{"formula": "In3Te", "sg": "Pmmn, No. 59", "xc": "r2SCAN+rVV10", "states at the Fermi level [per eV per atom]": 0.36}